Simulation summary

Q: What does r2SCAN+rVV10 give for the (010) face of Al3SbAs2 (Imm2)?
A: The specific surface energy is 0.86 J m-2.

Task: estimate the DFT-r2SCAN result for the (112) face of Ta3Co2Pd2 (I4/mmm).
Answer: specific surface energy 2.37 J m-2

Task: estimate the DFT-r2SCAN result for the (120) face of yttrium(III) carbonate (Amm2).
Answer: specific surface energy 0.83 J m-2

Q: What does r2SCAN+rVV10 give for the (10-13) face of Rb2In4Se7 (P31c) (remark: may be polar)?
A: The specific surface energy is 0.35 J m-2.